Computed values

According to GGA-PBEsol, In2GaN3 (Cm) (-1.5% equibiaxial strain in (010), other strain components zero) has an average electron effective mass of 0.05 m_0.

At the GGA-PBEsol level, Sr2ScTaO6 (Amm2) (under +1.8% shear between [001] and [100]) (remark: doubtful: the cell may not be fully relaxed) shows an average electron effective mass of 0.45 m_0.

According to GGA-PBEsol, Ge3Si3N8 (R3) (-1.2% uniaxial strain parallel to [0001]) has an average electron effective mass of 0.37 m_0.

At the PBEsol+D3 level, Cs2Sn2Cl3Br3 (P-4m2) shows an average electron effective mass of 0.09 m_0.

According to GGA-PBEsol, sinoite (disilicon dinitride oxide) (under biaxial strain of +2% in the (100) plane) has an average electron effective mass of 0.45 m_0.

At the vdW-DF-C09 level, MgZnO2 (Ima2) (uniaxial strain ∥ [010]: +2.25%, transverse dimensions constant) shows an average electron effective mass of 0.24 m_0.

At the LDA level, Ga7AlSb8 (Pmm2) (remark: doubtful: the gap is so narrow that the bands may be inverted) shows an average electron effective mass of 0.02 m_0.

At the LDA level, InGa3O6 (Cm) (under biaxial strain of +2% in the (010) plane) shows an average electron effective mass of 0.20 m_0.

According to GLLB-SC, CaMg2Sb2 (P-3m1) (+2.4% uniaxial strain parallel to [1-100]) (remark: doubtful: the result may have an error that comes from the set-up or the analysis) has an average electron effective mass of 0.32 m_0.

At the LAK level, 2H delafossite InCuO2 (3 GPa) shows an average electron effective mass of 0.50 m_0.

According to r²SCAN, HfSiC2 (P63mc) has an average electron effective mass of 0.53 m_0.

At the GLLB-SC level, CdHgZnTe3 (Imm2) shows an average electron effective mass of 0.04 m_0.